Calculated properties

formula, symmetry, case, method, cleaving energy [J/m2]
ScSiTe3, P-31m, "two-dimensional crystal, 1L nanosheet", PET-OMat-S+D3(BJ) (machine-learned potential), 0.38